First-principles data

[DFT (PBEsol)] TaNbC2 [P-6m2]: single-crystal elastic constant C13 = 144.2 GPa, single-crystal elastic constant C33 = 762.1 GPa, single-crystal elastic constant C44 = 66.93 GPa
[rVV10] ScSbSeTe2 [R3m]: single-crystal elastic constant C13 = 19.87 GPa, single-crystal elastic constant C33 = 49.36 GPa, single-crystal elastic constant C44 = 18.54 GPa, polycrystalline Poisson's ratio ν (Hill average) = 0.265